Computed values

When CuPN2 (space group I-42d, No. 122) is calculated with DFT-r2SCAN, the density is 5.32 g/cm³, the energy above competing phases is 16 meV/atom and the cohesive energy is 4.48 eV/atom.

When YInSn2 (space group P4/mmm, No. 123) is calculated with DFT-PBEsol, the calculated band gap is 0.00 eV.

When Ni3PdSi4 (space group P2_1/m, No. 11) is calculated with DFT-r2SCAN, the shear modulus is 80 GPa and the Young's modulus is 208 GPa.

When Cu13Al2SnS16 (space group Cm, No. 8) is calculated with DFT-r2SCAN, the density is 4.42 g/cm³, the energy above competing phases is 104 meV/atom, the cohesive energy is 3.78 eV/atom and the states at Fermi level is 0.16 per eV per atom.